Simulation summary

| Formula | Functional | Remark | Result |
|---|---|---|---|
| Cd on InP(110) | r²SCAN with HSE06 band edges | this method failed a lab check: a barrier's change between two contacts on one III–V crystal; this method failed a lab check: a barrier's change between two nitrides or other such compounds on Si or Ge | n-type SBH 0.550 eV; p-type SBH 0.786 eV |
| Pm-3m TbHg(100) on P42/mnm SnO2(100) | r²SCAN+rVV10 with HSE06 band edges | this method failed a lab check: a barrier's change between two metals on one substrate; 4f levels left out | n-type SBH -0.773 eV; p-type SBH 3.63 eV |
| orthorhombic SrSnO3 (010) with a MgCu2-type NdPt2 (100) overlayer | r²SCAN+rVV10 with HSE06 band edges | this method failed a lab check: a barrier's change between two metals on one substrate; 4f levels left out | n-type SBH -0.0173 eV; p-type SBH 3.59 eV |
| tetragonal GeO2 (100) with a tetragonal V3B2 (100) overlayer, coincidence cell 3 | r²SCAN+rVV10 with HSE06 band edges | this method failed a lab check: a barrier's change between two metals on one substrate | n-type SBH 0.0861 eV; p-type SBH 3.66 eV |
| hexagonal BeO (11-20) with a face-centered cubic Pt (111) overlayer | r²SCAN+rVV10 with HSE06 band edges | this method failed a lab check: a barrier's change between two metals on one substrate | n-type SBH 5.67 eV; p-type SBH 3.92 eV |
| t-ZrO2 (001) with a cubic TaIr3 (100) overlayer | r²SCAN+rVV10 with HSE06 band edges | this method failed a lab check: a barrier's change between two metals on one substrate | n-type SBH 1.57 eV; p-type SBH 4.13 eV |
| γ-Li3PO4 (100) with a face-centered cubic Al (110) overlayer | r²SCAN+rVV10 with HSE06 band edges | this method failed a lab check: a barrier's change between two metals on one substrate | n-type SBH 2.79 eV; p-type SBH 5.17 eV |
| P4/mmm CoPt(001) on Fm-3m SrS(100) | r²SCAN+rVV10 with HSE06 band edges | this method failed a lab check: a barrier's change between two metals on one substrate | n-type SBH 1.40 eV; p-type SBH 2.01 eV |
| P63/mmc Co(10-10) on P3121 GaPO4(0001), fit 2 | r²SCAN+rVV10 with HSE06 band edges | this method failed a lab check: a barrier's change between two metals on one substrate | n-type SBH 1.98 eV; p-type SBH 4.73 eV |
| monoclinic HfO2 (10-1) with a hexagonal ZrNi3 (10-10) overlayer | r²SCAN+rVV10 with HSE06 band edges | this method failed a lab check: a barrier's change between two metals on one substrate | n-type SBH 1.59 eV; p-type SBH 4.08 eV |
| P4/mmm FePt(001) on Fm-3m NaBr(100) | r²SCAN+rVV10 with HSE06 band edges | this method failed a lab check: a barrier's change between two metals on one substrate | n-type SBH 2.51 eV; p-type SBH 2.83 eV |
| P63/mmc Co(0001) on R-3m CdCl2(0001), fit 2 | r²SCAN+rVV10 with HSE06 band edges | this method failed a lab check: a barrier's change between two metals on one substrate | n-type SBH 0.221 eV; p-type SBH 4.64 eV |
| rhombohedral B (10-11) with a hexagonal MoP (10-11) overlayer | r²SCAN+rVV10 with HSE06 band edges | this method failed a lab check: a barrier's change between two metals on one substrate | n-type SBH 1.34 eV; p-type SBH 0.712 eV |
| I4/mmm In(101) on R-3c Ga2O3(0001) | r²SCAN+rVV10 with HSE06 band edges | this method failed a lab check: a barrier's change between two metals on one substrate | n-type SBH 0.991 eV; p-type SBH 3.64 eV |
| TiN (001)/orthorhombic perovskite-structured NaTaO3 (001) | r²SCAN+rVV10 with HSE06 band edges | - | n-type SBH 0.0884 eV |
| m-LaVO4 (010) with a cubic YH2 (111) overlayer | r²SCAN+rVV10 with HSE06 band edges | this method failed a lab check: a barrier's change between two metals on one substrate | n-type SBH 0.623 eV; p-type SBH 4.50 eV |